DFT results

Q: What does HSE06@PBE give for a free-standing 2D crystal of ZrPt₂Se₂S₄?
A: The VBM depth below vacuum is 6.37 eV.

Task: estimate the r2SCAN result for a (111) slab of cubic LuGa₃ intermetallic in Pm-3m (9.6-Å-thick slab).
Answer: E_surf 1.02 J m-2

Task: estimate the PBEsol result for the (10-10) surface of YAl2N3 in P-3m1 (10.8 Å film).
Answer: E_surf 2.77 J m-2

Q: What does PET-OMAD-S (machine-learned potential) give for tetragonal AlSnN₂Br in I-4m2?
A: The formation energy from the elements is -0.23 eV per atom.

Task: estimate the PBE result for the F_O defect (site 2 of 6) in trigonal magnesium zinc oxide (MgZn₅O₆) in P3m1 (substituted fraction x = 1/18).
Answer: cell parameter a 3.308 Å, length of lattice vector c 15.95 Å, average nearest-neighbor distance at the 4-coordinate dopant site 2.227 Å and relative change in mean atomic volume 1.792 %

Q: What does PBE0@PBE give for rhombohedral cesium bismuth fluoride (CsBiF₄) in R-3m?
A: The calculated electronic band gap is 6.86 eV.

Q: What does PBEsol give for the (110) surface of PtAl4 in I4/m (13.1 Å film)?
A: The electronic DOS in a window of about ±0.2 eV centered on the Fermi energy is 0.396 states/eV per atom.

Q: What does PBEsol give for a (111) slab of cubic Co₃Au intermetallic in Pm-3m (4.2-Å-thick slab) (remark: doubtful)?
A: The electronic DOS in a window of about ±0.2 eV centered on the Fermi energy is 0.673 states/eV per atom and the spin polarisation in the vicinity of the Fermi level is -42.20 %.

Q: What does LDA give for a free-standing 2D crystal of monoclinic silver gallium bromide (AgGaBr₄) in C2/m (1-layer-thick film)?
A: The VBM depth below vacuum is 6.25 eV.

Q: What does WC give for Si substituting for Ge (site 1 of 3) in TiFe6Ge6 in P6/mmm (16.7% Si)?
A: The electronic DOS in a window of about ±0.4 eV centered on the Fermi energy is 0.862 states/eV per atom, the spin polarisation in the vicinity of the Fermi level is -16.64 %, the total spin magnetic moment of the cell is 11.19 μB and the largest single-site spin moment (m_max) is 1.875 μB.

When CoCl2 (R-3m) is measured, the ordered moment is 3.1 μB (rhombohedral, for Co, neutron diffraction).
Q: What does r2SCAN give for CdCl2-type CoCl₂?
A: The largest single-site spin moment (m_max) is 2.554 μB.

Q: What does r2SCAN give for a (100) slab of monoclinic tantalum niobium tungsten carbide (Ta₂Nb₃WC₆) in C2/m (14.1-Å-thick slab)?
A: The calculated electronic band gap is 0.00 eV.

Q: What does PET-OMat-S (machine-learned potential) give for LiLaInGa5 in P4/mmm?
A: The volume per atom is 21.0 A^3/atom.

Task: estimate the PBEsol result for a neutral O vacancy in Sc2CO in R-3m (28-atom cell).
Answer: electronic DOS in a window of about ±0.4 eV centered on the Fermi energy 0.187 states/eV per atom

Task: estimate the PBE result for a (10-10) slab of rhombohedral hafnium tantalum carbide (HfTaC₂) in R-3m (4.6-Å-thick slab).
Answer: electron work function 4.29 eV

Task: estimate the LDA result for a (11-20) slab of rhombohedral platinum nickel telluride (PtNiTe₂) in R3m (3.9-Å-thick slab).
Answer: E_surf 0.94 J m-2

Task: estimate the PBE result for a (11-20) slab of hexagonal zirconium titanium nitride (ZrTiN₂) in P-6m2 (7.7-Å-thick slab).
Answer: electronic DOS in a window of about ±0.2 eV centered on the Fermi energy 0.542 states/eV per atom

Q: What does PBE give for a (010) slab of monoclinic lithium silver bromide (LiAg₃Br₄) in C2/m (8.2-Å-thick slab)?
A: The average nearest-neighbor distance ⟨d_NN⟩ is 2.602 Å, the distance between the top and bottom atomic planes of the slab is 8.050 Å and the shortest nearest-neighbor distance is 2.523 Å.

Task: estimate the SevenNet-0 (machine-learned potential) result for the Ni_Ru defect in rhombohedral RuIr intermetallic in R-3m (substituted fraction x = 1/16).
Answer: substitution energy E_sub 0.52 eV

Q: What does PBEsol give for trigonal TaNbCN in P3m1?
A: The cell parameter a is 3.101 Å and the length of lattice vector c is 10.53 Å.

Task: estimate the mBJ result for trigonal Al₆P₅N in P31m.
Answer: calculated largest energy gap near the Fermi level 2.289 eV and calculated energy gap between occupied and unoccupied states 2.289 eV

Q: What does SevenNet-l3i5 (machine-learned potential) give for monoclinic In₂Ga₄PSb₅ in Pm?
A: The bulk modulus B is 37 GPa.

Q: What does LDA give for the (11-20) surface of wurtzite CdO in P63mc (7.3 Å film)?
A: The VBM depth below vacuum is 6.33 eV.

Q: What does SevenNet-0 (machine-learned potential) give for orthorhombic SnGeO₄ in Pmmm?
A: The formation energy from the elements is -1.60 eV per atom.